Within PBE, Ba2PbHf3O9 [P4/mmm] (at 4 GPa) is found to have a lattice parameter along the a axis of 4.148 Å, a cell length c of 12.44 Å, a ρ_calc of 9.013 g cm⁻³, an average distance from each atom to its closest neighbor of 2.241 Å and an average distance from the Ba site to its 12 nearest neighbors of 2.935 Å.